Computed values

formula	case	functional	remark	ionization rate constant Kiz for Maxwellian electrons at Te = 2 eV [m³/s]	ionization rate constant Kiz for Maxwellian electrons at Te = 3 eV [m³/s]	ionization rate constant Kiz for Maxwellian electrons at Te = 5 eV [m³/s]	ionization rate constant Kiz for Maxwellian electrons at Te = 10 eV [m³/s]
gaseous nPrOH	name: 1-propanol	binary-encounter-Bethe (BEB) theory on G0W0 levels//ωB97X-D3(BJ)	not checked against measurements	1.4e-16	1.4e-15	1.1e-14	6.7e-14
gaseous La(tBu)Cl2	name: (tert-butyl)dichlorolanthanum	binary-encounter-Bethe (BEB) theory on G0W0 levels//ωB97X-D3(BJ)	not checked against measurements	9.9e-16	6.9e-15	4e-14	1.9e-13
gaseous HfCp2Br	name: bromobis(cyclopentadienyl)hafnium	binary-encounter-Bethe (BEB) theory on G0W0 levels//ωB97X-D3(BJ)	not checked against measurements	2.5e-15	1.3e-14	6.5e-14	2.8e-13
gaseous CF2ClCF2Cl	name: 1,2-dichlorotetrafluoroethane	binary-encounter-Bethe (BEB) theory on G0W0 levels//ωB97X-D3(BJ)	not checked against measurements	8.6e-17	1.1e-15	1e-14	6.8e-14
gaseous CuF	name: copper monofluoride	binary-encounter-Bethe (BEB) theory on G0W0 levels//ωB97X-D3(BJ)	not checked against measurements	1e-16	9e-16	6e-15	3.1e-14
gaseous SbCl2(OSiMe3)	name: dichloro(trimethylsiloxo)antimony	binary-encounter-Bethe (BEB) theory on G0W0 levels//ωB97X-D3(BJ)	not checked against measurements	5e-16	4.7e-15	3.4e-14	1.8e-13
gaseous MoO2Cl2(NHMe2)	name: dichloro(dimethylamine)dioxomolybdenum	binary-encounter-Bethe (BEB) theory on G0W0 levels//ωB97X-D3(BJ)	not checked against measurements	3.7e-16	3.6e-15	2.6e-14	1.5e-13
gaseous Co(EtCp)H	name: (ethylcyclopentadienyl)hydridocobalt	binary-encounter-Bethe (BEB) theory on G0W0 levels//ωB97X-D3(BJ)	not checked against measurements	7.1e-16	4.9e-15	2.9e-14	1.4e-13
gaseous AlMeI	name: iodo(methyl)aluminium	binary-encounter-Bethe (BEB) theory on G0W0 levels//ωB97X-D3(BJ)	not checked against measurements	8.6e-16	5.4e-15	2.8e-14	1.2e-13
gaseous As(OH)(OiPr)2	name: hydroxydiisopropoxyarsine	binary-encounter-Bethe (BEB) theory on G0W0 levels//ωB97X-D3(BJ)	not checked against measurements	4.1e-16	3.9e-15	2.9e-14	1.7e-13
gaseous SiMe2(OSiH3)	name: dimethyl(siloxo)silicon	binary-encounter-Bethe (BEB) theory on G0W0 levels//ωB97X-D3(BJ)	not checked against measurements	5.1e-16	3.6e-15	2.2e-14	1.1e-13
gaseous Ge(NH2)4	name: tetraaminogermane	binary-encounter-Bethe (BEB) theory on G0W0 levels//ωB97X-D3(BJ)	not checked against measurements	4.5e-16	3.4e-15	2.1e-14	1e-13